Simulation summary

* orthorhombic RbOH·2H2O in Pmm2: r2SCAN+rVV10 net magnetic moment 0.00 μB/atom
* monoclinic LiVO2F2 in P2/c: r2SCAN+U net magnetic moment 0.00 μB/atom
* monoclinic Na2MnCl5 (sodium manganese chloride) in C2/m: r2SCAN+U formation energy -1.65 eV/atom
* orthorhombic CsHg2AlF6 (cesium mercury aluminum fluoride) in Pmmm: DFT-HSE06 computed band gap 2.41 eV
* hexagonal MgFeNi2B2 (magnesium iron nickel boride) in P6_2, ISPIN = 1: DFT-r2SCAN shear modulus 76 GPa, Young's modulus 204 GPa
* monoclinic RbLi2YF6 (rubidium lithium yttrium fluoride) in P2_1: DFT-r2SCAN volume 12.7 Å³/atom
* D022 VNi3 in I4/mmm: DFT-PBE density 8.39 g/cm³, energy above competing phases -48 meV/atom, cohesive energy 5.16 eV/atom, states at Fermi level 0.63 per eV per atom
* B2 ScAl, (100)-oriented surface: DFT-r2SCAN surface energy 1.61 J/m2
* trigonal Li2Mg4GeAs2 in P-3m1: DFT-HSE06 computed band gap 0.88 eV
* rhombohedral MgCm2TiO6 in R-3: DFT-r2SCAN formation energy -3.40 eV/atom
* tetragonal Cs2CaF4 (cesium calcium fluoride) in I4/mmm: DFT-r2SCAN formation energy -3.49 eV/atom
* triclinic Sc4Fe2AlSi3 (scandium iron aluminum silicide) in P-1: DFT-r2SCAN largest atomic moment 2.11 μB, magnetisation 0.00 T, size of the spin polarisation at Fermi level 2 %, lead of parallel spins over the best other order -42 meV per magnetic atom
* tetragonal RuOCl3 in P4_2/mnm: r2SCAN+rVV10 density 3.66 g/cm³, energy above competing phases 21 meV/atom, cohesive energy 3.51 eV/atom
* orthorhombic Ta-Ni-Ga compound TaNiGa in Cmcm: r2SCAN+rVV10 density 12.53 g/cm³, energy above competing phases 5 meV/atom, cohesive energy 5.83 eV/atom, states at Fermi level 0.59 per eV per atom
* tetragonal KMn4AsTe3 in I4mm: DFT-HSE06 computed band gap 0.29 eV
* tetragonal ZrTi4CoSb2 (zirconium titanium cobalt antimonide) in I4/mcm: DFT-r2SCAN volume 18.2 Å³/atom